Simulation summary

DFT (r2SCAN) predicts that ThTiO4 (I41/a) has a calculated VBM–CBM gap of 4.2 eV.
hybrid DFT (HSE06) gives B3AsSe2 (P3m1) a calculated VBM–CBM gap of 1.6 eV.